According to r2SCAN+rVV10, CaYAgSe3 [P21/m, No. 11] has a field gradient Vzz (Ag) of 4.23 ×10²¹ V/m², a field gradient's asymmetry (Ag) of 0.12, a field gradient Vzz (Ca) of -1.25 ×10²¹ V/m², a field gradient's asymmetry (Ca) of 0.48, a quadrupole coupling size (Ca) of 1.23 MHz and a highest NQR line (Ca) of 0.257 MHz.
According to r2SCAN+rVV10, CsAcSnSe3 [P21/m, No. 11] has a field gradient Vzz (Sn) of -12.3 ×10²¹ V/m² and a field gradient's asymmetry (Sn) of 0.09.
According to r2SCAN, Ti4RhPd3 [P4/mmm, No. 123] has a field gradient Vzz (Rh) of 5.93 ×10²¹ V/m² and a field gradient's asymmetry (Rh) of 0.00.
At the r2SCAN level, LaPtCuGe2 [P4/nmm, No. 129] shows a field gradient Vzz (La) of 6.94 ×10²¹ V/m², a field gradient's asymmetry (La) of 0.00, a quadrupole coupling size (La) of 34.6 MHz, a highest NQR line (La) of 7.41 MHz, a field gradient Vzz (Cu) of -1.74 ×10²¹ V/m² and a field gradient's asymmetry (Cu) of 0.00.
At the r2SCAN level, sulvanite Cu3NbS4 [P-43m] shows a field gradient Vzz (Cu) of -1.33 ×10²¹ V/m², a field gradient's asymmetry (Cu) of 0.00, a quadrupole coupling size (Cu) of 7.07 MHz, a highest NQR line (Cu) of 3.54 MHz, a field gradient Vzz (Nb) of 0.00 ×10²¹ V/m² and a field gradient Vzz (S) of -4.20 ×10²¹ V/m².
At the r2SCAN+U level, CsK2YbCr2O8 [Cm, No. 8] shows a field gradient Vzz (Cs) of -6.39 ×10²¹ V/m², a field gradient's asymmetry (Cs) of 0.04, a quadrupole coupling size (Cs) of 0.530 MHz and a highest NQR line (Cs) of 0.113 MHz.
According to r2SCAN+U, Rb4NaNi3F12 [Im-3m, No. 229] has a field gradient Vzz (Rb) of 0.86 ×10²¹ V/m², a field gradient's asymmetry (Rb) of 0.87, a quadrupole coupling size (Rb) of 2.77 MHz, a highest NQR line (Rb) of 1.55 MHz, a field gradient Vzz (Na) of 0.34 ×10²¹ V/m² and a field gradient's asymmetry (Na) of 0.00.
At the r2SCAN+rVV10 level, Tl3Sc2CrTe6 [C2/m, No. 12] shows a field gradient Vzz (Sc) of -0.17 ×10²¹ V/m², a field gradient's asymmetry (Sc) of 0.02, a quadrupole coupling size (Sc) of 0.911 MHz, a highest NQR line (Sc) of 0.195 MHz, a field gradient Vzz (Cr) of -0.47 ×10²¹ V/m² and a field gradient's asymmetry (Cr) of 0.61.
According to r2SCAN, Zr3Co2Zn3 [P-62m] has a field gradient Vzz (Zr) of 7.63 ×10²¹ V/m², a field gradient's asymmetry (Zr) of 0.36, a quadrupole coupling size (Zr) of 32.5 MHz, a highest NQR line (Zr) of 9.51 MHz, a field gradient Vzz (Co) of 7.32 ×10²¹ V/m² and a field gradient's asymmetry (Co) of 0.00.
According to r2SCAN, Mn3GaC [Pm-3m, No. 221] has a field gradient Vzz (Mn) of -11.9 ×10²¹ V/m², a field gradient's asymmetry (Mn) of 0.00, a quadrupole coupling size (Mn) of 94.7 MHz, a highest NQR line (Mn) of 28.4 MHz, a field gradient Vzz (Ga) of 1.44 ×10²¹ V/m² and a field gradient's asymmetry (Ga) of 0.00.
According to r2SCAN, KHS2O7 [P21/c, No. 14] has a field gradient Vzz (K) of -1.29 ×10²¹ V/m², a field gradient's asymmetry (K) of 0.13, a quadrupole coupling size (K) of 1.88 MHz, a highest NQR line (K) of 0.943 MHz, a field gradient Vzz (H) of 2.19 ×10²¹ V/m² and a field gradient's asymmetry (H) of 0.18.
At the r2SCAN level, LaFeCo3B [P6/mmm, No. 191] shows a field gradient Vzz (Fe) of -9.11 ×10²¹ V/m², a field gradient's asymmetry (Fe) of 0.00, a field gradient Vzz (Co) of 1.87 ×10²¹ V/m², a field gradient's asymmetry (Co) of 0.74, a quadrupole coupling size (Co) of 19.0 MHz and a highest NQR line (Co) of 3.82 MHz.
According to r2SCAN, Sc2NiIrGa4 [Amm2, No. 38] has a field gradient Vzz (Ni) of 2.57 ×10²¹ V/m², a field gradient's asymmetry (Ni) of 0.25, a quadrupole coupling size (Ni) of 10.1 MHz and a highest NQR line (Ni) of 5.08 MHz.
According to r2SCAN, K2LiTa6O12(PO4)3 [P1, No. 1] has a field gradient Vzz (Li) of 0.28 ×10²¹ V/m², a field gradient's asymmetry (Li) of 0.09, a quadrupole coupling size (Li) of 0.270 MHz and a highest NQR line (Li) of 0.135 MHz.
At the r2SCAN level, La2Pd3PtSb4 [P-4m2, No. 115] shows a field gradient Vzz (La) of -0.36 ×10²¹ V/m², a field gradient's asymmetry (La) of 0.88, a quadrupole coupling size (La) of 1.81 MHz and a highest NQR line (La) of 0.357 MHz.
At the r2SCAN level, Nb2PtGa [P4/mmm] shows a field gradient Vzz (Nb) of 2.72 ×10²¹ V/m², a field gradient's asymmetry (Nb) of 0.85, a quadrupole coupling size (Nb) of 21.1 MHz, a highest NQR line (Nb) of 3.30 MHz, a field gradient Vzz (Ga) of -7.14 ×10²¹ V/m² and a field gradient's asymmetry (Ga) of 0.00.
According to r2SCAN+U+rVV10, CsSrVBr6 [P312, No. 149] has a field gradient Vzz (Cs) of -4.58 ×10²¹ V/m², a field gradient's asymmetry (Cs) of 0.00, a quadrupole coupling size (Cs) of 0.380 MHz, a highest NQR line (Cs) of 0.081 MHz, a field gradient Vzz (Sr) of 3.36 ×10²¹ V/m² and a field gradient's asymmetry (Sr) of 0.00.
At the r2SCAN+U level, SrBiMnSbO6 [Pc, No. 7] shows a field gradient Vzz (Sb) of -5.57 ×10²¹ V/m², a field gradient's asymmetry (Sb) of 0.34, a quadrupole coupling size (Sb) of 73.2 MHz and a highest NQR line (Sb) of 21.5 MHz.
According to r2SCAN, CaPdAl [Pnma, No. 62] has a field gradient Vzz (Ca) of 1.64 ×10²¹ V/m², a field gradient's asymmetry (Ca) of 0.02, a quadrupole coupling size (Ca) of 1.62 MHz, a highest NQR line (Ca) of 0.347 MHz, a field gradient Vzz (Pd) of 7.58 ×10²¹ V/m² and a field gradient's asymmetry (Pd) of 0.70.
At the r2SCAN level, Ca3Co2Sn7 [Cmmm, No. 65] shows a field gradient Vzz (Co) of 2.14 ×10²¹ V/m², a field gradient's asymmetry (Co) of 0.47, a quadrupole coupling size (Co) of 21.7 MHz and a highest NQR line (Co) of 4.56 MHz.
At the r2SCAN level, Zr3Mn2Ni [P4/mmm, No. 123] shows a field gradient Vzz (Mn) of -1.50 ×10²¹ V/m², a field gradient's asymmetry (Mn) of 0.00, a quadrupole coupling size (Mn) of 12.0 MHz, a highest NQR line (Mn) of 3.60 MHz, a field gradient Vzz (Ni) of -2.27 ×10²¹ V/m² and a field gradient's asymmetry (Ni) of 0.00.
According to r2SCAN+rVV10, C24H28B2N16O2Sr [P-1] has a field gradient Vzz (Sr) of 6.27 ×10²¹ V/m², a field gradient's asymmetry (Sr) of 0.87, a quadrupole coupling size (Sr) of 46.2 MHz, a highest NQR line (Sr) of 7.21 MHz, a field gradient Vzz (B) of -0.059 ×10²¹ V/m² and a field gradient's asymmetry (B) of 0.58.
According to r2SCAN, CoPt9Ga2 [P4/mmm, No. 123] has a field gradient Vzz (Co) of -3.60 ×10²¹ V/m², a field gradient's asymmetry (Co) of 0.00, a quadrupole coupling size (Co) of 36.6 MHz, a highest NQR line (Co) of 7.83 MHz, a field gradient Vzz (Ga) of 0.12 ×10²¹ V/m² and a field gradient's asymmetry (Ga) of 0.00.
At the r2SCAN+rVV10 level, BiCdInBr6 [P-31c, No. 163] shows a field gradient Vzz (In) of -0.24 ×10²¹ V/m², a field gradient's asymmetry (In) of 0.00, a quadrupole coupling size (In) of 4.50 MHz, a highest NQR line (In) of 0.750 MHz, a field gradient Vzz (Br) of -20.8 ×10²¹ V/m² and a field gradient's asymmetry (Br) of 0.50.